Computed values

PBEsol on r2SCAN+rVV10 geometries gives a free-standing brookite TiO2(010) slab with 8 cation layers (indices in the a, b, c = 9.2, 5.4, 5.1 Å setting, adsorbate-free) (remark: not checked against measurements; these methods wrongly put other TiO2 phases below rutile) a total energy minus that of the bulk rutile (P42/mnm) phase of 132.0 meV per cation and a parent-crystal energy referenced to the bulk P42/mnm rutile phase of -41.9 meV per cation.